Simulation summary

Formula & System & Method & Remark & Minority-spin CBM minus majority-spin CBM [eV] \\
\hline
2H-stacked MoSe$_2$ (P63/mmc) in which phosphorus substitutes for 1.56% of the selenium atoms (impurity density 5.0×10²⁰ cm⁻³) & layered bulk, neutral dopants in a periodic supercell, undoped r2SCAN+rVV10 lattice parameters, without SOC & TASK on r²SCAN+rVV10 geometries & not checked against measurements & 0.002 \\